First-principles data

1. gaseous Se(NEt2)(OH)⁻, doublet, anion of: (diethylamido)(hydroxo)selenium: ωB97X-D3(BJ) q_Hirshfeld(Se) -0.14 e, NEt2 ligand charge (Hirshfeld) -0.44 e, sum of Hirshfeld atomic charges over the OH ligand -0.42 e, unpaired spin population on selenium from Hirshfeld analysis 0.54, Hirshfeld spin population on the NEt2 ligand 0.24, Hirshfeld spin population on the hydroxo ligand 0.22